Computed values

triclinic YAu₈Al₄ (space group P1̄, no. 2) by r²SCAN-L -> density of states within about 0.4 eV of the Fermi energy 0.341 states/eV per atom